Relaxed structures from a DFT study of an O vacancy near the interface of amorphous Y2O3 on amorphous SiO2

They can include metastable forms and reference structures, such as a clean host or a free molecule. Learned potentials proposed many of the starting structures, and made any amorphous part.

A periodic cell (O129Si35Y40, charge -1, net moment 1 μB), relaxed in r2SCAN:
204
Lattice="11 0 0 0 11 0 0 0 24.2653" pbc="T T T"
Si 1.253 5.884 0.163
Y 9.079 6.694 0.438
Y 7.327 9.657 0.438
Si 4.316 0.919 0.548
O 10.793 5.267 0.509
O 10.451 2.295 0.553
O 6.972 7.544 0.598
O 1.285 7.428 0.694
O 8.751 0.283 0.983
O 5.748 0.353 0.967
O 2.415 5.16 1.036
O 5.527 4.564 1.224
Y 5.145 6.686 1.155
O 9.159 8.607 1.418
O 3.328 1.603 1.671
O 7.96 3.087 1.685
O 3.835 8.379 1.684
O 0.87 0.063 1.878
Y 3.788 3.745 2.167
Y 10.112 3.98 2.337
O 8.653 5.869 2.369
O 6.812 9.662 2.546
Y 7.15 1.088 2.646
Y 2.108 7.059 2.813
Y 10.186 10.008 2.752
Y 7.63 7.765 3.139
O 5.588 2.683 3.156
Y 6.953 4.452 3.219
O 5.878 6.468 3.273
Y 1.922 1.103 3.457
O 0.481 2.819 3.591
O 3.314 5.229 3.672
O 0.499 5.689 3.735
O 0.726 8.587 3.681
Y 4.843 9.453 3.708
O 8.906 0.529 3.891
O 8.832 3.821 4.367
O 9.063 8.782 4.399
O 6.109 0.35 4.497
O 3.372 7.95 4.457
O 3.34 10.767 4.482
O 3.028 2.567 4.886
Y 10.416 7.168 4.916
Y 1.681 4.333 5.032
O 0.721 0.376 5.193
Y 9.932 1.984 5.175
Y 4.576 6.257 5.23
O 6.36 8.375 5.226
Y 5.202 2.187 5.268
O 6.005 4.387 5.363
Y 1.911 9.367 5.387
Y 7.716 10.267 5.44
O 9.072 6.326 6.389
O 7.969 2.208 6.509
Y 7.907 4.473 6.522
O 2.882 5.522 6.478
O 0.48 2.985 6.554
O 0.647 7.853 6.578
Y 2.153 1.426 6.736
O 4.34 1.452 7.245
O 4.219 8.123 7.337
O 6.553 10.394 7.436
Y 6.533 7.972 7.473
O 2.099 10.346 7.486
Y 2.306 7.044 7.938
O 6.673 5.829 8.005
Y 10.938 10.032 8.243
Y 7.673 1.107 8.34
Y 4.357 10.182 8.287
Y 9.931 6.718 8.364
O 8.782 8.742 8.394
O 9.07 4.471 8.595
Y 10.946 3.248 8.66
O 0.844 5.349 8.748
O 2.114 2.19 8.932
Y 4.299 2.857 8.898
O 9.876 1.219 8.969
O 0.497 8.162 9.145
O 6.488 2.82 9.449
O 5.863 8.689 9.516
Y 7.263 4.91 9.855
O 2.75 7.046 10.257
O 3.281 9.793 10.303
O 0.68 10.678 10.285
O 8.623 6.829 10.378
Y 7.798 9.038 10.359
O 7.755 0.214 10.502
O 3.644 4.157 10.668
Y 1.668 5.231 10.708
Y 2.545 0.805 10.812
O 0.203 3.42 10.967
Y 1.28 8.659 11.042
Y 9.893 0.754 11.103
O 5.545 5.983 11.099
Y 4.555 8.058 11.136
Y 6.214 1.616 11.495
O 0.015 6.53 11.528
O 9.807 9.446 11.621
Si 9.431 6.397 11.723
Si 4.703 4.765 11.773
O 8.793 4.9 11.928
O 8.342 2.31 12.092
O 5.718 3.622 12.22
O 0.894 1.443 12.426
O 6.401 9.053 12.41
O 4.175 0.922 12.489
Si 0.53 2.994 12.507
O 3.032 8.451 12.804
Si 8.773 3.596 12.935
O 1.694 4.051 12.986
O 3.726 5.487 12.954
O 8.956 7.355 12.973
Si 9.565 8.865 13.104
O 10.276 3.325 13.476
O 0.033 8.743 13.791
Si 6.894 9.746 13.781
O 8.537 9.886 13.826
O 6.249 0.286 13.866
Si 2.415 5.225 13.866
Si 4.587 0.506 13.974
O 1.354 6.456 14.016
O 7.885 4.024 14.196
Si 3.454 8.65 14.333
O 4.09 10.101 14.558
Si 0.866 7.79 14.819
O 4.481 7.508 14.901
O 4.072 1.577 15.081
O 6.843 6.303 15.157
O 6.604 8.927 15.156
O 2.157 8.594 15.31
O 2.704 4.799 15.388
Si 7.362 4.817 15.48
Si 5.926 7.541 15.638
O 0.082 4.296 15.974
O 6.111 3.986 16.061
O 10.974 7.518 16.127
O 1.947 2.602 16.439
Si 1.638 4.176 16.436
Si 3.329 1.78 16.505
O 8.576 4.859 16.572
O 9.381 2.343 16.82
Si 9.827 3.894 16.926
O 2.867 0.422 17.24
O 6.869 1.715 17.262
Si 5.901 3.038 17.336
O 5.801 7.478 17.274
O 4.348 2.65 17.404
Si 10.579 7.913 17.641
O 9.081 8.508 17.613
Si 8.387 1.593 17.861
O 1.737 4.95 17.863
O 4.177 9.352 17.924
O 8.941 0.101 18.086
O 6.792 9.737 18.071
Si 5.583 8.697 18.329
O 0.521 8.984 18.411
O 10.35 4.073 18.462
O 10.658 6.58 18.514
Si 8.34 9.659 18.468
Si 3.452 10.66 18.527
O 6.316 3.861 18.669
Si 0.437 5.208 18.83
O 4.508 0.666 19.221
O 8.364 2.338 19.302
O 2.402 10.176 19.654
Si 7.159 3.233 19.908
O 5.597 8.453 19.933
Si 1.105 9.247 19.909
O 8.489 9.292 20.048
O 0.899 5.249 20.358
Si 4.991 1.152 20.683
O 6.159 2.267 20.717
O 1.371 7.848 20.699
O 7.733 4.412 20.823
O 0.065 10.105 20.812
O 3.304 6.108 21.006
Si 1.723 6.34 21.234
O 8.399 6.925 21.315
O 5.622 10.836 21.342
O 3.738 1.826 21.434
Si 8.303 8.531 21.448
Si 5.452 9.218 21.39
O 5.893 6.14 21.614
Si 7.436 5.682 21.779
Si 4.395 5.835 22.177
O 4.162 8.826 22.162
O 6.9 8.906 22.19
O 4.42 4.216 22.439
Si 10.709 10.07 22.403
O 9.436 9.002 22.54
Si 3.656 2.808 22.733
O 1.347 6.091 22.776
O 10.239 0.506 23.009
O 8.088 1.937 23.295
O 7.79 5.272 23.292
O 1.014 9.779 23.252
O 2.222 2.767 23.366
O 4.051 6.628 23.515
O 4.765 2.205 23.833
Y 2.876 8.732 23.931
O 3.342 10.918 24.044
Y 6.821 3.418 24.119
Si 9.301 1.381 24.155
Y 1.254 0.976 24.257

A periodic cell (O129Si35Y40, charge +1, net moment 1 μB), relaxed in r2SCAN:
204
Lattice="11 0 0 0 11 0 0 0 24.2653" pbc="T T T"
Y 1.202 0.928 0.037
Si 1.231 5.873 0.171
Y 9.05 6.661 0.431
Y 7.276 9.615 0.447
O 10.775 5.239 0.528
Si 4.262 0.869 0.633
O 10.401 2.254 0.607
O 1.244 7.409 0.726
O 6.919 7.506 0.678
O 8.707 0.231 1.049
O 5.681 0.256 1.032
O 2.387 5.165 1.085
Y 5.076 6.639 1.172
O 5.499 4.538 1.267
O 9.109 8.56 1.434
O 3.283 1.527 1.787
O 7.957 3.062 1.753
O 3.779 8.334 1.758
O 0.785 0.008 1.942
Y 3.736 3.695 2.158
Y 10.102 3.956 2.313
O 8.648 5.833 2.397
O 6.79 9.63 2.617
Y 7.109 1.036 2.652
Y 2.027 6.997 2.846
Y 10.095 9.944 2.784
O 5.569 2.652 3.126
Y 7.572 7.711 3.121
Y 6.938 4.409 3.244
O 5.836 6.396 3.32
Y 1.837 1.012 3.521
O 0.446 2.783 3.631
Y 4.732 9.377 3.681
O 3.273 5.162 3.754
O 0.457 5.601 3.777
O 0.605 8.483 3.762
O 8.836 0.491 3.982
O 8.981 8.719 4.445
O 5.989 0.285 4.497
O 8.835 3.907 4.5
O 3.287 7.851 4.533
O 3.226 10.656 4.531
O 2.951 2.493 4.847
Y 10.261 7.021 4.916
Y 1.658 4.261 5.066
Y 9.936 1.997 5.169
Y 5.092 2.145 5.189
Y 4.589 6.204 5.231
O 6.262 8.296 5.255
O 0.589 0.297 5.394
O 5.983 4.27 5.427
Y 1.818 9.261 5.445
Y 7.555 10.184 5.406
O 8.699 6.506 6.549
O 0.657 7.449 6.532
O 8.164 2.082 6.591
O 0.488 2.985 6.562
Y 7.904 4.387 6.563
Y 2.206 1.433 6.84
O 3.239 5.11 6.841
O 4.368 1.913 7.273
O 4.282 7.925 7.333
Y 6.581 7.703 7.442
O 6.565 10.354 7.434
O 2.221 10.281 7.49
Y 2.354 6.927 7.987
O 6.3 5.456 8.063
Y 4.53 3.814 8.302
Y 4.414 9.969 8.29
Y 7.523 1.131 8.412
Y 10.034 6.78 8.358
O 9.012 8.937 8.392
Y 0.031 10.126 8.355
O 9.061 4.523 8.576
Y 10.921 3.217 8.664
O 0.864 5.316 8.764
O 9.836 1.139 8.943
O 1.914 2.074 8.932
O 0.646 8.198 9.074
O 6.464 2.865 9.409
O 5.941 8.543 9.438
Y 7.336 4.827 9.96
O 2.795 7.007 10.236
O 8.636 6.861 10.301
Y 7.838 9.087 10.298
O 3.363 9.783 10.261
O 0.733 10.669 10.335
O 7.733 0.25 10.51
O 3.708 4.193 10.456
Y 2.548 0.872 10.696
Y 1.677 5.202 10.739
O 0.164 3.432 10.96
Y 9.883 0.772 11.113
O 5.58 5.99 11.057
Y 4.624 8.038 11.149
Y 1.359 8.637 11.053
O 0.03 6.59 11.436
Y 6.196 1.661 11.47
O 9.8 9.487 11.576
Si 4.685 4.779 11.665
Si 9.448 6.455 11.666
O 8.847 4.949 11.907
O 8.307 2.405 11.995
O 5.697 3.655 12.149
O 6.421 9.066 12.342
O 4.161 1.009 12.405
O 0.921 1.446 12.363
Si 0.516 2.98 12.492
O 3.036 8.412 12.744
O 3.65 5.475 12.813
Si 8.771 3.635 12.914
O 8.959 7.401 12.907
O 1.661 4.056 12.959
Si 9.567 8.908 13.066
O 10.249 3.259 13.459
O 0.036 8.765 13.742
Si 6.885 9.775 13.724
O 6.228 0.316 13.759
Si 2.393 5.24 13.83
O 8.53 9.93 13.771
Si 4.562 0.541 13.89
O 1.332 6.473 13.971
O 7.869 4.08 14.148
Si 3.456 8.649 14.275
O 4.08 10.112 14.418
O 4.495 7.519 14.835
Si 0.856 7.813 14.792
O 4.049 1.572 15.025
O 6.588 8.963 15.098
O 6.855 6.334 15.158
O 2.703 4.82 15.343
O 2.165 8.606 15.252
Si 7.369 4.842 15.472
Si 5.926 7.574 15.614
O 0.087 4.295 15.949
O 6.131 3.994 16.046
O 10.966 7.571 16.102
O 1.956 2.611 16.385
Si 1.646 4.182 16.409
Si 3.328 1.776 16.466
O 8.596 4.86 16.542
O 9.38 2.338 16.824
Si 9.837 3.886 16.912
O 2.863 0.426 17.215
O 5.77 7.525 17.242
O 6.874 1.713 17.25
O 4.357 2.645 17.348
Si 5.908 3.037 17.317
Si 10.567 7.923 17.632
O 9.063 8.506 17.62
O 1.749 4.947 17.839
Si 8.385 1.589 17.868
O 4.162 9.386 17.961
O 8.936 0.097 18.108
O 6.78 9.745 18.104
Si 5.562 8.711 18.341
O 10.363 4.066 18.445
O 0.497 8.984 18.43
O 10.668 6.571 18.471
Si 8.332 9.656 18.487
Si 3.416 10.694 18.536
O 6.298 3.853 18.663
Si 0.446 5.206 18.806
O 4.429 0.732 19.247
O 8.34 2.332 19.312
O 2.362 10.202 19.659
Si 7.13 3.224 19.908
O 5.573 8.426 19.945
Si 1.086 9.248 19.923
O 8.479 9.268 20.067
O 0.888 5.256 20.344
Si 4.959 1.158 20.709
O 6.12 2.281 20.738
O 1.381 7.851 20.72
O 7.705 4.394 20.841
O 0.042 10.085 20.849
O 3.286 6.064 21.041
Si 1.705 6.331 21.238
O 5.607 10.821 21.312
O 8.371 6.904 21.358
Si 5.431 9.207 21.393
O 3.732 1.789 21.545
Si 8.277 8.513 21.464
O 5.865 6.11 21.666
Si 7.411 5.656 21.8
Si 4.367 5.801 22.215
O 4.156 8.831 22.205
O 6.875 8.896 22.213
Si 10.674 10.04 22.431
O 4.399 4.188 22.538
O 9.403 8.974 22.576
Si 3.633 2.777 22.828
O 1.321 6.08 22.79
O 10.194 0.47 23.063
O 7.766 5.243 23.321
O 0.976 9.757 23.294
O 8.013 1.868 23.383
O 2.207 2.736 23.489
O 4.006 6.615 23.542
Y 2.837 8.71 23.934
O 4.723 2.187 23.967
Y 6.788 3.404 24.146
O 3.28 10.89 24.115
Si 9.256 1.327 24.208

A periodic cell (O129Si35Y40, charge +2), relaxed in r2SCAN:
204
Lattice="11 0 0 0 11 0 0 0 24.2653" pbc="T T T"
Y 1.199 0.905 0.044
Si 1.237 5.873 0.174
Y 9.056 6.629 0.401
Y 7.273 9.583 0.442
O 10.79 5.218 0.53
O 10.387 2.231 0.616
Si 4.263 0.831 0.654
O 1.234 7.405 0.74
O 6.911 7.479 0.687
O 5.67 0.197 1.061
O 8.711 0.193 1.06
O 2.402 5.179 1.091
Y 5.066 6.607 1.176
O 5.505 4.505 1.282
O 9.111 8.519 1.425
O 3.297 1.487 1.82
O 7.942 3.016 1.768
O 3.783 8.308 1.769
O 0.781 10.995 1.96
Y 3.727 3.668 2.124
Y 10.087 3.924 2.287
O 8.63 5.77 2.353
O 6.809 9.589 2.637
Y 7.107 1 2.66
Y 2.015 6.977 2.847
Y 10.09 9.912 2.77
Y 7.587 7.654 3.088
O 5.549 2.613 3.163
Y 6.923 4.353 3.255
O 5.844 6.349 3.347
Y 1.845 0.99 3.533
O 0.467 2.78 3.625
Y 4.738 9.349 3.673
O 3.267 5.113 3.755
O 0.451 5.602 3.82
O 0.6 8.468 3.777
O 8.837 0.458 4.004
O 8.977 8.663 4.43
O 6.001 0.238 4.508
O 8.811 3.88 4.51
O 3.279 7.828 4.533
O 3.26 10.649 4.577
O 2.92 2.448 4.934
Y 10.27 7.017 4.959
Y 1.649 4.236 5.072
Y 9.962 1.978 5.156
Y 5.044 2.054 5.201
Y 4.564 6.178 5.213
O 6.246 8.262 5.296
O 0.606 0.29 5.391
Y 1.81 9.25 5.441
Y 7.571 10.123 5.394
O 5.938 4.17 5.538
O 0.491 2.97 6.594
Y 7.921 4.342 6.574
O 8.686 6.479 6.598
O 0.641 7.502 6.591
O 8.353 2.131 6.692
Y 2.162 1.399 6.869
O 3.224 5.109 6.857
O 4.352 1.765 7.347
O 4.265 7.909 7.331
Y 6.583 7.59 7.441
O 6.631 10.47 7.419
O 2.189 10.226 7.505
Y 2.34 6.962 8.009
O 6.275 5.387 8.095
Y 4.49 10.024 8.071
Y 4.535 3.821 8.196
Y 7.675 1.121 8.437
Y 10.018 6.742 8.404
O 9.04 8.937 8.409
Y 0.076 10.056 8.428
O 9.035 4.485 8.642
Y 10.908 3.205 8.693
O 0.87 5.31 8.775
O 1.929 2.069 8.992
O 9.931 1.084 9.06
O 0.603 8.143 9.176
O 6.001 8.549 9.336
O 6.434 2.712 9.444
Y 7.275 4.787 10.003
O 3.833 10.22 10.117
O 8.598 6.827 10.315
O 2.757 7.118 10.287
Y 7.845 9.067 10.273
O 3.778 4.29 10.394
O 7.732 0.244 10.544
O 0.829 10.567 10.459
Y 2.526 0.89 10.734
Y 1.714 5.2 10.728
O 0.19 3.489 10.979
O 5.577 6.157 11.034
Y 4.619 8.21 11.044
Y 9.923 0.704 11.21
Y 1.168 8.509 11.226
Y 6.323 1.708 11.537
O 10.974 6.517 11.477
Si 4.74 4.899 11.611
O 9.796 9.41 11.583
Si 9.386 6.405 11.686
O 8.783 4.905 11.92
O 5.867 3.807 11.957
O 8.377 2.335 12.129
O 6.404 9.125 12.311
O 4.229 1.165 12.388
O 0.865 1.48 12.389
Si 0.518 3.035 12.512
O 3.021 8.57 12.652
O 3.719 5.457 12.827
O 8.899 7.359 12.927
Si 8.781 3.638 12.986
O 1.716 4.065 12.957
Si 9.519 8.857 13.083
O 10.287 3.378 13.501
O 6.252 0.373 13.748
O 0.01 8.704 13.715
Si 6.867 9.81 13.705
Si 2.449 5.248 13.834
O 8.521 9.933 13.751
Si 4.586 0.633 13.873
O 1.423 6.523 13.921
O 7.846 4.067 14.194
Si 3.449 8.74 14.199
O 4.089 10.194 14.347
O 4.468 7.584 14.741
Si 0.889 7.818 14.787
O 4.059 1.631 15.023
O 6.812 6.353 15.124
O 6.566 8.991 15.068
O 2.16 8.701 15.177
O 2.693 4.856 15.363
Si 7.343 4.877 15.499
Si 5.883 7.6 15.567
O 0.066 4.334 15.972
O 6.106 4.04 16.083
O 0.037 7.555 16.108
O 1.934 2.629 16.347
Si 1.627 4.201 16.418
Si 3.314 1.811 16.463
O 8.579 4.917 16.555
O 9.338 2.38 16.819
Si 9.809 3.923 16.929
O 2.858 0.458 17.207
O 6.84 1.732 17.246
O 5.703 7.54 17.189
Si 5.881 3.061 17.339
O 4.324 2.69 17.354
Si 10.602 7.928 17.633
O 9.106 8.526 17.581
Si 8.356 1.599 17.857
O 1.739 4.934 17.862
O 4.166 9.433 17.947
O 8.916 0.106 18.076
O 6.793 9.71 18.069
Si 5.547 8.714 18.314
O 0.535 8.984 18.427
O 10.334 4.082 18.463
O 10.672 6.58 18.477
Si 8.343 9.652 18.459
Si 3.416 10.732 18.533
O 6.277 3.852 18.696
Si 0.434 5.207 18.824
O 4.417 0.782 19.246
O 8.317 2.314 19.314
O 2.375 10.225 19.663
Si 7.121 3.213 19.927
O 5.557 8.416 19.916
Si 1.114 9.25 19.925
O 8.487 9.249 20.038
O 0.872 5.262 20.362
Si 4.95 1.161 20.72
O 1.423 7.852 20.717
O 6.113 2.282 20.776
O 7.724 4.378 20.847
O 0.054 10.071 20.849
O 3.289 6.017 21.051
Si 1.716 6.328 21.241
O 5.591 10.806 21.285
O 8.376 6.894 21.357
Si 8.277 8.505 21.442
Si 5.421 9.192 21.37
O 3.726 1.775 21.58
O 5.869 6.088 21.656
Si 7.418 5.643 21.793
Si 4.379 5.776 22.22
O 4.154 8.814 22.194
O 6.87 8.885 22.186
Si 10.675 10.025 22.427
O 4.424 4.166 22.58
O 9.395 8.97 22.562
O 1.331 6.099 22.799
Si 3.646 2.759 22.865
O 10.196 0.454 23.069
O 7.766 5.227 23.318
O 0.971 9.74 23.3
O 7.995 1.825 23.402
O 4.023 6.602 23.542
O 2.233 2.729 23.557
Y 2.838 8.69 23.923
O 4.736 2.154 24.001
Y 6.789 3.386 24.138
O 3.273 10.868 24.128
Si 9.249 1.294 24.215

A periodic cell (O129Si35Y40, charge +1, net moment 1 μB), relaxed in r2SCAN:
204
Lattice="11 0 0 0 11 0 0 0 24.2653" pbc="T T T"
Y 1.266 0.891 0.004
Si 1.325 5.804 0.18
Y 9.107 6.571 0.43
O 10.863 5.175 0.527
Y 7.328 9.518 0.457
Si 4.326 0.83 0.632
O 10.449 2.204 0.593
O 1.325 7.353 0.708
O 6.961 7.4 0.716
O 8.765 0.166 1.025
O 5.711 0.202 1.121
O 2.485 5.113 1.106
Y 5.109 6.529 1.209
O 5.538 4.413 1.317
O 9.183 8.478 1.401
O 7.998 2.981 1.719
O 3.881 8.291 1.718
O 3.359 1.538 1.76
O 0.859 10.993 1.917
Y 10.166 3.876 2.277
Y 3.804 3.656 2.354
O 8.701 5.714 2.378
O 6.884 9.521 2.576
Y 7.235 0.973 2.682
Y 10.17 9.897 2.744
Y 2.092 7.027 2.813
Y 7.638 7.601 3.13
Y 7.027 4.271 3.235
O 5.645 2.573 3.282
O 5.944 6.223 3.421
Y 1.894 1.04 3.482
O 0.487 2.776 3.633
Y 4.868 9.461 3.634
O 0.511 5.6 3.738
O 0.718 8.531 3.729
O 3.319 5.286 3.775
O 8.948 0.424 4.008
O 3.391 7.979 4.429
O 9.065 8.635 4.382
O 6.211 0.147 4.482
O 8.746 3.686 4.524
O 3.456 10.832 4.636
O 3.025 2.597 4.717
Y 10.412 7.038 4.921
Y 1.713 4.312 5.068
Y 5.024 1.774 5.221
Y 10.037 1.94 5.229
Y 4.572 6.394 5.227
O 0.777 0.347 5.275
O 6.309 8.242 5.263
Y 1.922 9.31 5.436
Y 7.77 10.056 5.495
O 5.91 3.771 5.984
O 8.959 6.321 6.431
O 0.838 7.524 6.466
O 0.619 3.044 6.568
Y 7.991 4.38 6.637
Y 2.151 1.439 6.793
O 3.271 5.217 6.785
O 8.911 2.455 7.117
O 4.159 8.04 7.242
O 4.233 1.73 7.374
O 6.51 10.658 7.354
Y 6.491 7.717 7.5
O 2.217 10.273 7.459
Y 4.747 3.868 7.873
Y 2.304 6.981 7.974
O 6.336 5.549 8.052
Y 4.423 10.165 8.121
O 8.387 8.512 8.288
Y 7.766 1.119 8.422
Y 9.888 6.785 8.399
Y 10.697 3.16 8.599
Y 0.294 10.436 8.559
O 0.812 5.326 8.707
O 8.994 4.674 8.753
O 1.508 1.608 8.9
O 0.378 8.337 9.122
O 9.838 1.077 9.331
O 6.47 2.777 9.362
O 5.768 8.685 9.367
Y 7.194 4.884 10.017
O 3.689 10.326 10.178
O 2.608 7.18 10.262
Y 7.672 9.036 10.285
O 3.634 4.245 10.396
O 8.472 6.87 10.444
O 7.584 0.227 10.53
Y 1.609 5.199 10.648
O 0.762 10.576 10.713
Y 2.402 0.957 10.825
O 0.16 3.475 10.94
O 5.405 6.194 10.943
Y 4.454 8.257 11.056
Y 1.016 8.485 11.214
Y 9.794 0.65 11.396
Y 6.221 1.756 11.435
Si 4.619 4.908 11.545
O 10.876 6.488 11.485
O 9.649 9.33 11.6
Si 9.294 6.389 11.752
O 5.804 3.869 11.886
O 8.668 4.889 11.941
O 8.253 2.301 12.188
O 6.3 9.091 12.342
O 4.176 1.245 12.422
O 0.765 1.529 12.484
Si 0.425 3.085 12.5
O 2.899 8.582 12.678
O 3.655 5.487 12.806
O 1.618 4.116 12.946
Si 8.662 3.627 12.999
O 8.867 7.292 13.058
Si 9.426 8.816 13.12
O 10.185 3.427 13.482
O 6.195 0.373 13.748
Si 6.784 9.81 13.707
Si 2.382 5.283 13.8
O 10.924 8.737 13.755
O 8.44 9.93 13.754
Si 4.546 0.669 13.883
O 1.361 6.558 13.926
O 7.733 4.042 14.219
Si 3.367 8.774 14.207
O 4.004 10.232 14.328
O 4.391 7.618 14.753
Si 0.831 7.843 14.795
O 4.067 1.646 15.076
O 6.747 6.359 15.105
O 6.497 9.003 15.084
O 2.09 8.738 15.203
O 2.657 4.872 15.324
Si 7.285 4.894 15.511
Si 5.817 7.605 15.556
O 0.046 4.338 15.942
O 0.013 7.527 16.131
O 6.053 4.092 16.154
O 1.927 2.652 16.37
Si 1.607 4.223 16.39
Si 3.302 1.83 16.502
O 8.555 4.932 16.533
O 9.321 2.393 16.788
Si 9.79 3.939 16.9
O 2.84 0.479 17.249
O 5.68 7.516 17.183
O 6.825 1.76 17.253
O 4.302 2.701 17.415
Si 5.857 3.08 17.385
O 9.125 8.543 17.596
Si 10.61 7.923 17.653
Si 8.351 1.612 17.835
O 1.718 4.976 17.826
O 4.166 9.421 17.906
O 8.897 0.115 18.055
O 6.793 9.692 18.05
Si 5.543 8.701 18.294
O 10.328 4.093 18.433
O 0.583 8.958 18.427
O 10.649 6.589 18.523
Si 8.339 9.659 18.458
Si 3.439 10.713 18.534
O 6.273 3.848 18.748
Si 0.429 5.212 18.817
O 4.497 0.721 19.227
O 8.352 2.325 19.29
O 2.421 10.191 19.679
Si 7.159 3.196 19.942
O 5.559 8.406 19.894
Si 1.161 9.208 19.93
O 8.483 9.262 20.039
O 0.908 5.23 20.345
Si 5.002 1.124 20.705
O 1.468 7.804 20.714
O 6.187 2.222 20.782
O 0.089 10.023 20.841
O 7.777 4.351 20.859
O 3.34 5.974 21.045
Si 1.765 6.277 21.239
O 8.419 6.879 21.334
O 5.609 10.771 21.31
Si 8.301 8.49 21.435
Si 5.439 9.156 21.361
O 3.761 1.779 21.499
O 5.918 6.07 21.623
Si 7.465 5.629 21.79
Si 4.439 5.745 22.212
O 4.161 8.762 22.157
O 6.884 8.835 22.175
Si 10.716 9.994 22.423
O 4.503 4.135 22.561
O 9.416 8.961 22.552
Si 3.705 2.728 22.816
O 1.401 6.02 22.794
O 10.252 0.435 23.042
O 7.801 5.21 23.313
O 1.017 9.702 23.286
O 8.065 1.826 23.367
O 2.277 2.696 23.468
O 4.109 6.564 23.544
O 4.817 2.072 23.891
Y 2.905 8.66 23.922
Y 6.813 3.348 24.116
O 3.339 10.838 24.13
Si 9.304 1.276 24.19
